amorphous SiO2 with 4.1 OH per nm², band of the Si-O stretch of OH bonded to Si (mixed with the motion of the slab's own bonds; bend of OH bonded to Si; 6 modes per cell) at the reacting site before the step O-H* + O-MoCl4* → (O)2MoCl3* + HCl (earlier: MoCl5 binds at O-H and loses Cl as HCl), 1.5 nm² cell by r²SCAN+rVV10 (remark: one small patch, and a learned potential made the glass) => average length of the stretching bonds 1.615 Å, Cartesian harmonic force constant k coupling the two atoms along their bond 28.6 eV/Å², portion of the band attributable to the stated motion 44 %
clean Si(111)-2×2 with adatoms, band of the Si-Cl stretch of Cl bonded to Si (2 modes per cell) at the reacting site after the step SiH2Cl2(g) → SiH2Cl* + Cl* (at an adatom and the nearest rest atom (bare Si and bare Si)), computational cell 1.5 nm² in area by DFT (PBEsol) (remark: the product may have lower forms) => average length of the stretching bonds 2.077 Å